DFT results

Crystal; Space group; Case; Functional; Remark; Result
GaN(10-10) with one NH2 on each surface Ga atom and one H on each surface N atom; -; "Hf atom (in C6H18HfN3; bonded to 3 N, and to 2 N of the surface) of the adsorbed product of the step N-H* + Hf(NMe2)4 → N-Hf(NMe2)3* + HNMe2, adsorption density 1.01 nm⁻²"; r2SCAN on r2SCAN+rVV10 geometries; the product may have lower forms; "ground-state Bader charge of Hf 2.39 e; atoms-in-molecules (AIM) charge on Hf with the core vacancy present and its charge counted 2.40 e; ΔN_Bader of the adsorbate (core-hole state minus ground state, overestimates charge transfer) 0.32"
clean (111)-oriented Cu2O surface; -; "Hf atom (in C13H17HfO; bonded to O and 10 C, and to O of the surface) of reacted Hf(MeCp)2Me(OMe) (split into C13H17HfO (on O) and CH3 (on Cu)), adsorption density 0.81 nm⁻²"; r2SCAN on r2SCAN+rVV10 geometries; "another termination may be more stable; the surface is metastable, as it has a lower form; includes a rearrangement of the slab; other products may be lower"; ground-state Bader charge of Hf 2.31 e
Ru2Al3; I4/mmm; vacancy-assisted hafnium migration, starting from Hf_Ru + V_Ru, lowest-energy pair with Hf moved to the Al site; r2SCAN; -; "Bader atomic charge of hafnium in the transition-state configuration 1.23 e; Hf magnetic moment at the saddle point 0 Bohr magnetons; relaxation volume ΔV_rel at the transition state 15.0 Å^3; minimum Hf-Al distance at the transition state 2.70 Å; minimum Hf-Ru distance at the transition state 2.80 Å"
monoclinic HfO2; P21/c; Sc on Hf's site next to Si on Hf's site, charge -1; r2SCAN; -; "Bader effective charge of an individual Hf atom at a distance of 4.3 Å from the defect center 2.65 e; Bader effective charge of an individual O atom at a distance of 4.3 Å from the defect center -1.30 e; Bader effective charge of an individual Hf atom at a distance of 4.4 Å from the defect center 2.64 e; Bader effective charge of an individual Hf atom at a distance of 4.9 Å from the defect center 2.65 e"
HfZrO4; Pc; Y_Hf–V_O complex, polar orthorhombic phase, Hf and Zr in alternate (001) planes, charge -1, on the O site with 2 Hf at 2.12 to 2.24 Å and 2 Zr at 2.15 to 2.26 Å, atom: Hf with 6 O at 2.04 to 2.28 Å, 2.3 Å from the defect; r2SCAN; the vacancy's electrons may be shared out unevenly; "ground-state Bader charge of Hf 2.42 e; change in Hf Bader charge relative to the perfect crystal -0.24 e"
amorphous Ta2O5 with 4.7 OH per nm²; -; "Hf atom (in C8H26HfN4; bonded to 4 N, and to 2 O of the surface) of reacted Hf(NMe2)4 (turned into C8H26HfN4 (with H2 from the slab, on O)), coverage 0.79 per nm²"; r2SCAN on r2SCAN+rVV10 geometries; "one small patch, and a learned potential made the glass; the surface is metastable, as it has a lower form; other products may be lower"; "ground-state Bader charge of Hf 2.49 e; atoms-in-molecules (AIM) charge on Hf with the core vacancy present and its charge counted 2.52 e; ΔN_Bader of the adsorbate (core-hole state minus ground state, overestimates charge transfer) 0.23"
amorphous HfO2 between TaN(001) electrodes with 4.8 more O per nm²; -; "Hf atom (bonded to 5 O at 2.03 to 2.29 Å and 1 N at 2.14 Å; bonded to the added N; 3.0 Å into the amorphous HfO2 from the electrode's outer plane) at N on O's site (2.1 Å into the amorphous HfO2 from the electrode's outer plane) in a stack"; r2SCAN; "one small model of the interface; the stack has a lower, rebuilt form; includes a wider rearrangement of the stack"; "ground-state Bader charge of Hf 2.67 e; electron gain on the core-hole atom in bands within about 1 eV of the Fermi level 0.33"
monoclinic Ga2O3; -; C_O–Hf_Ga complex, charge -1, on the Ga site with 6 O at 1.94 to 2.08 Å and the O site with 4 Ga at 1.87 to 2.08 Å, atom: Hf with 5 O at 2.00 to 2.25 Å and 1 C at 2.10 Å, part of the defect; r2SCAN; -; ground-state Bader charge of Hf 2.52 e
orthorhombic-phase Hf0.5Zr0.5O2 with TiN(111) top and bottom electrodes and 5.6 O atoms added per nm²; -; "Hf atom (bonded to 5 O at 2.03 to 2.17 Å and 1 F at 2.15 Å; bonded to the added F; 3.0 Å into the orthorhombic Hf0.5Zr0.5O2 from the electrode's outer plane that the polarization points towards) at interstitial F (2.4 Å into the orthorhombic Hf0.5Zr0.5O2 from the electrode's outer plane that the polarization points towards) in a stack"; r2SCAN; "one small model of the interface; the oxide has a head-to-head domain wall"; "ground-state Bader charge of Hf 2.49 e; electron gain on the core-hole atom in bands within about 1 eV of the Fermi level 0.53"
CoSi2; Fm-3m; cleavage through a sheet of Hf on Co sites in the (111) plane, fluorite-type structure, 2.05 Hf per nm² or 1 per 4 primitive cells of the plane, neutral cell, cut between atomic planes 1.53 Å apart, with Si outermost on both sides, with Hf on the relaxed surface after cleaving; r2SCAN; -; "net Bader charge of hafnium 1.43 e; nearest Hf–Si separation 2.625 Å; signed perpendicular distance Δz of Hf above the outermost atom of the host -0.28 Å"
beta-Si3N4; P63/m; Hf on Si's site next to P on Si's site, charge +1, atom: Hf with 5 N at 1.98 to 2.78 Å, part of the defect; r2SCAN; -; ground-state Bader charge of Hf 2.32 e
interstitial Hf in a-SiN:H with 20 at.% H; -; total charge 0, sample mean over the set of cells; r2SCAN; the glass is a bond-switching model; "QTAIM charge of Hf at the start of migration 2.32 e; total magnetic moment in the initial state of migration 0.0 Bohr magnetons; d_NN(Hf) in the initial state of migration 1.91 Å; E_strain(IS) of the amorphous host, migration 9.06 eV"
hexagonal La2O3; -; Hf_La–Zr_La complex, charge 0, on the O site with 4 La at 2.37 to 2.45 Å, atom: Hf with 6 O at 2.08 to 2.17 Å, part of the defect; r2SCAN; -; ground-state Bader charge of Hf 2.58 e
wurtzite AlN; -; Hf_Al–Y_Al complex, charge +1, atom: Hf with 5 N at 2.02 to 2.77 Å, part of the defect; r2SCAN; -; ground-state Bader charge of Hf 2.22 e